## BaSrRu2O6 (Imm2, no. 44), +1.6% biaxial strain in the (001) plane
PBE results
magnetization M: 0.4 Bohr magnetons per atom

## MnAs2O6 (P-31m, no. 162), -2.4% uniaxial strain along [11-20]
PBE results
magnetization M: 0.6 Bohr magnetons per atom

## RbKCuBr4 (I-4m2, no. 119)
HSE06 results
magnetization M: 0.1 Bohr magnetons per atom

## La2V2O7 (I41/a)
r2SCAN results
magnetization M: 0.2 Bohr magnetons per atom

## L12 FeNi3 (Pm-3m)
PBE results
magnetization M: 1.2 Bohr magnetons per atom
measured: saturation moment per atom 1.22 μB (single crystal, 300 K, atomically ordered, volume magnetization)

## Sr2RhVO6 (Fm-3m, no. 225)
PBE+U results
magnetization M: 0.0 Bohr magnetons per atom

## MoReS2Se2 (P-6m2, no. 187)
r2SCAN results
magnetization M: 0.1 Bohr magnetons per atom

## MnFeCo6 (P4/mmm, no. 123), on the lattice of MnFePt6
PBEsol results
magnetization M: 2.2 Bohr magnetons per atom

## MnTiO2Br2 (Pmm2, no. 25), +1% uniaxial strain along [100]
rev-vdW-DF2 results
magnetization M: 0.8 Bohr magnetons per atom

## RuCo3Si4 (R3, no. 146), +1% biaxial strain in the (0001) plane
PBEsol results
magnetization M: 0.1 Bohr magnetons per atom

## Pb2RuSnO6 (I4/m)
PBE results
magnetization M: 0.2 Bohr magnetons per atom

## CsFeBr4 (P4/mmm)
LDA results
magnetization M: 0.0 Bohr magnetons per atom